Calculated properties

At the rev-vdW-DF2 level, an ordered monolayer of the amine C8H19N (R-NH2 → RNH2*, R = octyl) on (111) face of bare platinum (areal density 5 nm⁻², 1-molecule supercell) (remark: this kind of calculation missed its lab check; such tilts were far too large) shows a chain tilt with respect to the substrate normal of 30 °.